Sm2Ta2O7Cl2 in No. 12, T = 600 K
functional: DFT-r2SCAN
κph: 3.1 W/m-K
κL (isotopically pure): 3.1 W/m-K
lattice thermal conductivity of a polycrystal with 100 nm grains: 2.6 W/m-K
thermal diffusivity of the lattice: 1.1 mm²/s
constant-volume volumetric heat capacity ρc_v: 2.69 MJ/(m³ K)
specific-heat-weighted anharmonic phonon linewidth in percent of frequency: 4.3

ordered In0.125Al0.875N in No. 8, T = 300 K
functional: DFT-r2SCAN
lattice thermal conductivity along the a axis: 83 W/m-K
b-axis lattice thermal conductivity: 93 W/m-K
lattice thermal conductivity along the c axis: 89 W/m-K

type-IV clathrate Si in No. 191, T = 600 K
functional: DFT-r2SCAN
lattice thermal conductivity along the a axis: 21 W/m-K
b-axis lattice thermal conductivity: 21 W/m-K
lattice thermal conductivity along the c axis: 21 W/m-K

Ba3SbBO3 in No. 194, T = 300 K
functional: r2SCAN+rVV10
lattice thermal conductivity along the a axis: 2.2 W/m-K
b-axis lattice thermal conductivity: 2.2 W/m-K
lattice thermal conductivity along the c axis: 1.9 W/m-K